Simulation summary

When ZnInAsSe (space group R3m) (at 600 K) is calculated with r2SCAN+rVV10, the lattice thermal conductivity κL is 4.3 W/m·K, the κ_lat without phonon-isotope scattering is 4.3 W/m·K, the lattice thermal conductivity at a grain size of 100 nm is 2.7 W/m·K, the lattice thermal diffusivity is 2.7 mm²/s, the isochoric volumetric heat capacity is 1.60 MJ/(m³ K) and the heat-capacity-weighted mean anharmonic linewidth relative to frequency (%) is 3.9. We ran r²SCAN on FeAg₂SiS₄ (space group Pc) (T = 300 K) and found that its lattice thermal conductivity κL is 0.62 W/m·K, its κ_lat without phonon-isotope scattering is 0.62 W/m·K, its lattice thermal conductivity at a grain size of 100 nm is 0.49 W/m·K, its lattice thermal diffusivity is 0.35 mm²/s, its isochoric volumetric heat capacity is 1.77 MJ/(m³ K) and its heat-capacity-weighted mean anharmonic linewidth relative to frequency (%) is 4.4. When ScYN₂ (space group R-3m) (T = 600 K) is calculated with r²SCAN, the lattice thermal conductivity κL is 7.0 W/m·K, the κ_lat without phonon-isotope scattering is 7.0 W/m·K, the lattice thermal conductivity at a grain size of 100 nm is 5.5 W/m·K, the lattice thermal diffusivity is 2.3 mm²/s, the isochoric volumetric heat capacity is 3.00 MJ/(m³ K) and the heat-capacity-weighted mean anharmonic linewidth relative to frequency (%) is 4.2. When SnGeTe₃ (space group P-31m) (T = 300 K) is calculated with r2SCAN+rVV10 (remark: metallic, and in good metals electrons carry most of the heat; the lattice part leaves out scattering by electrons, so may be too high), the lattice thermal conductivity κL is 1.8 W/m·K, the κ_lat without phonon-isotope scattering is 1.8 W/m·K, the lattice thermal conductivity at a grain size of 100 nm is 1.3 W/m·K, the lattice thermal diffusivity is 1.4 mm²/s, the isochoric volumetric heat capacity is 1.26 MJ/(m³ K) and the heat-capacity-weighted mean anharmonic linewidth relative to frequency (%) is 1.7. When HfBa₂Te₂S₂ (space group I4/mmm) (T = 600 K) is calculated with r2SCAN+rVV10, the lattice thermal conductivity κL is 1.5 W/m·K, the κ_lat without phonon-isotope scattering is 1.5 W/m·K, the lattice thermal conductivity at a grain size of 100 nm is 1.2 W/m·K, the lattice thermal diffusivity is 1.1 mm²/s, the isochoric volumetric heat capacity is 1.32 MJ/(m³ K) and the heat-capacity-weighted mean anharmonic linewidth relative to frequency (%) is 5.7. When Cr₂AlMnSe₆ (space group R3) (T = 300 K) is calculated with r²SCAN (remark: metallic, and in good metals electrons carry most of the heat; the lattice part leaves out scattering by electrons, so may be too high), the κL,a is 4.1 W/m·K, the κL along b is 4.1 W/m·K and the lattice thermal conductivity κl in the c direction is 5.4 W/m·K. When HoNaSe₂ (space group R-3m) (T = 300 K) is calculated with r2SCAN+rVV10, the κL,a is 4.8 W/m·K, the κL along b is 4.8 W/m·K and the lattice thermal conductivity κl in the c direction is 1.7 W/m·K. When In3AlO6 (space group R-3) (at 600 K) is calculated with r²SCAN, the lattice thermal conductivity κL is 5.8 W/m·K, the κ_lat without phonon-isotope scattering is 5.8 W/m·K, the lattice thermal conductivity at a grain size of 100 nm is 3.9 W/m·K, the lattice thermal diffusivity is 1.8 mm²/s, the isochoric volumetric heat capacity is 3.25 MJ/(m³ K) and the heat-capacity-weighted mean anharmonic linewidth relative to frequency (%) is 3.8.